Calculated properties

formula  case  method  remark  Bader effective charge of the Na being attacked [e]  Bader charge on the leaving O atom [e]  AIM charge on the nitrogen atom from the reactant molecule [e]  net Bader charge on the transferring H [e]
Na₂Si₂O₅ (amorphous)  reaction Na-O + NH3 → Na-NH2 + H-O of one molecule with one Na-O bond, transition state, typical 2.28 Å bond, attacked Na [5 O], leaving O [1 Si, 3 Na, 86°, 99° and 134° to the bond]  r2SCAN+rVV10  a learned potential made the glass; other bonds change too  0.90  -1.52  -1.47  0.66